Computed values

| Formula | Symmetry | System | Theory | Remark | CBM depth below vacuum [eV] |
|---|---|---|---|---|---|
| Bi2O3 | R-3c | (0001)-oriented surface, 4.6 Å film | DFT-r2SCAN | - | 2.5 |
| WS2 | - | S(W)^0 in a sheet, 36-atom cell | DFT (LDA) | - | 5.0 |
| tetragonal NbLaO4 | - | (001)-oriented surface, 8.6 Å film | DFT-PBEsol | - | 3.0 |
| rock-salt MgS | Fm-3m | (001) surface, 10.4 Å film | DFT-PBEsol | - | 2.7 |
| In4TeSSe2 | Cm | free-standing 2D crystal, 1 layer | PBE+D4 | doubtful | 4.6 |
| Ga2Al3Sb5 | C2 | (100) surface, 19.4 Å film | PW91 | - | 3.9 |
| Zn2PI | R3m | free-standing 2D crystal, 2 layers | PBE+D3(BJ) | doubtful | 3.4 |
| ordered Mg0.5Zn0.5O | Pmn2_1 | (100)-oriented surface, 9.8 Å film | HSE06@PBE | - | 3.3 |
| AlGa2PAs2 | I-4m2 | (100)-oriented surface, 5.9 Å film | DFT-PBEsol | - | 5.0 |
| ordered Zr0.5Hf0.5O2 | I-4m2 | (100)-oriented surface, 8.1 Å film | DFT-PBEsol | - | 2.9 |
| Si3CGe2 | P3m1 | (11-20)-oriented surface, 3.6 Å film | DFT-PBEsol | - | 4.4 |
| InScYN3 | Imm2 | (010)-oriented surface, 7.0 Å film | optB88-vdW | - | 2.9 |